Computed values

compound & symmetry & method & distance to the next valence band [eV] \\
\hline
Fr2GeP2 & Ibam & r2SCAN+rVV10 & 0.40 \\
IrSeBr & P3m1 & r2SCAN+rVV10 & 0.81 \\